Calculations on O vacancy in Ag2TeO3 in P21/c (site 4e at 0.14 0.61 0.63) with r2SCAN with HSE06 band edges (remark: further charges may be stable; From another starting structure this defect rearranged the whole cell, so a lower form exists, its energies are upper limits, and its levels may be wrong) yield a no. of unpaired e⁻ (charge +2) of 0.00, a no. of unpaired e⁻ (charge +1) of 1 and a no. of unpaired e⁻ (charge 0) of 0.00.

Calculations on the Fe3Al13 (10-11) surface in No. 161 (outermost layer 2 Al, subsurface Al) with r²SCAN yield a WF of 4.36 eV.

Calculations on an aluminum substitutional on boron adjacent to nitrogen on the boron site in h-boron nitride in No. 194 with r²SCAN yield a metastable acceptor level (0/−1) above Ev of 4.48 eV.

With r2SCAN with HSE06 band edges, we obtain for a nitrogen substitutional on oxygen in CsBa2Ta3O10 in No. 123 (2e site (0, 0.5, 0.5)) (remark: further charges may be stable) a no. of unpaired e⁻ (charge 0) of 1 and a no. of unpaired e⁻ (charge -1) of 0.00.

Calculations on a lithium substitutional on calcium in CaCuN in No. 131 (growth conditions giving the lowest defect formation energy) with r2SCAN with HSE06 band edges yield a formation energy (EF = Eg/2) of 1.90 eV.

Calculations on the (011) surface of Sc2ZrN3 in Immm (ending in half a plane of Sc over N and Zr and, on the other side, ending in half a plane of Sc over N and Sc) with r²SCAN yield a γ_avg of 2.55 J m⁻² and a mean direction-averaged surface stress (tensile positive) of 0.2 N/m.

Calculations on the NaYbP2S6 (001) surface in No. 2 (outermost layer S, subsurface S and NaYb and, on the other side, outermost layer PS, subsurface S) with r2SCAN+rVV10 yield a mean direction-averaged surface stress (tensile positive) of 0.6 N/m.

Calculations on a scandium substitutional on hafnium adjacent to a titanium substitutional on hafnium in monoclinic hafnium dioxide with PBE0 (remark: the host may rearrange around Sc_Hf–Ti_Hf(+1)) yield a double donor level (+2/+1) above Ev of 0.56 eV and a donor level (+1/0) above Ev of 0.72 eV.

With r²SCAN, we obtain for the (100) surface of CaLaAl3O7 in P21 (ending in Ca over half a plane of La and 2 O) an energy of occupied surface states above the valence band maximum of 0.39 eV and an average surface stress (fxx + fyy)/2 (positive in tension) of -1.6 N/m.

With r2SCAN+rVV10, we obtain for the (110) surface of Cd8Te7Se in F-43m (ending in Cd4Te4 over Cd4Te3Se, from the bulk band edges) an IP of 5.56 eV.

With r2SCAN with HSE06 band edges, we obtain for a carbon substitutional on oxygen in AgAuO2 in No. 14 (in equilibrium with the competing phases the host would decompose into) (remark: further charges may be stable) a defect formation energy at the valence band maximum (q = 0) of 7.32 eV and a defect formation energy at the valence band maximum (q = -1) of 8.72 eV.

With r2SCAN with HSE06 band edges, we obtain for a nitrogen substitutional on oxygen in 2H-barium nickel trioxide (growth conditions giving the lowest defect formation energy) a defect formation energy at the valence band maximum (q = +1) of 2.09 eV, a defect formation energy at the valence band maximum (q = 0) of 3.31 eV and a defect formation energy at the valence band maximum (q = -1) of 5.87 eV.

Calculations on silicon on the nitrogen site in YSi3N5 in No. 19 (4a site (0.18, 0.7, 0.7), most favorable growth conditions for the defect) with r2SCAN with HSE06 band edges (remark: further charges may be stable) yield a formation energy (EF = Eg/2) of 4.12 eV.

With DD-RSH-CAM, we obtain for S vacancy in LaAg3P2S8 in C2/c (site 8f at 0.13 0.05 0.02) a double donor level (+2/+1) above Ev of 0.67 eV, a double donor level (+2/+1) below Ec of 2.99 eV, a donor level (+1/0) above Ev of 0.88 eV and a donor level (+1/0) below Ec of 2.78 eV.

With r²SCAN, we obtain for a random alloy of Lu0.875Gd0.125TaO4 in P2/c a site-averaged size of the atomic-sphere spin moment on gadolinium of 6.86 μB.

With r2SCAN+rVV10, we obtain for MgZnInCl5 in No. 15 a nearest-neighbour Zn–Cl distance of 2.27 Å, a nearest-neighbour Mg–Cl distance of 2.41 Å and a nearest-neighbour In–Cl distance of 3.03 Å.

Calculations on a boron substitutional on silicon in HP2-silicon(IV) sulfide (4e site (0.06, 0.14, 0.34)) with HSE06 yield an acceptor level (0/−1) above Ev of 1.03 eV and an acceptor level (0/−1) below Ec of 2.83 eV.

Calculations on a sulfur self-interstitial in rock-salt calcium sulphide with HSE06 yield a donor level (+1/0) above Ev of 0.38 eV and a donor level (+1/0) below Ec of 3.04 eV.

With r2SCAN with HSE06 band edges, we obtain for Sn on As's site in RhAs2 in P21/c (site 4e at 0.34 0.63 0.13) an acceptor level (0/−1) above Ev of 0.01 eV and an acceptor level (0/−1) below Ec of 0.72 eV.

Calculations on a magnesium substitutional on yttrium in yttrium trifluoride in No. 176 with r2SCAN with HSE06 band edges yield an emission FWHM at room temperature for electron capture in charge state 0 of 1.06 eV.

With r²SCAN, we obtain for dilute-limit P incorporation in Zr2Fe3Si in No. 194 (remark: it replaces Si; with a chemical potential of -1.6 eV for the replaced atom) a heat of solution ΔH_sol from the pure element of -2.00 eV.

With r²SCAN, we obtain for the SrCaO2 (100) surface in No. 141 (outermost layer SrCaO2, subsurface SrCaO2, from the bulk band edges) an IP of 4.03 eV.

With HSE06, we obtain for the La11Mn3C18 (11-20) surface in No. 148 (outermost layer half a layer of La, subsurface 3 C, from the bulk band edges) an IP of 2.44 eV.

Calculations on the La3BeInS7 (10-10) surface in No. 173 (outermost layer half a layer of In, subsurface S, from the bulk band edges) with r²SCAN yield an IP of 5.41 eV.